Calculations on a slab model of the orthorhombic Pca21 HfO2 (111) surface (free-standing, 6 cation layers) (polar axis c, with 1 × (OH⁻ added on the positive face and H⁺ added on the negative face), doped with 1 Si for Hf per 45 Å² cell, dopants in the outermost cation layer at the polarization's positive face) with one-shot HSE06 on r2SCAN+rVV10 orbitals and geometries (remark: the same calculation in r2SCAN+rVV10 missed its lab check) yield a segregation energy relative to the film center (negative = favorable) of -1.380 eV per Si.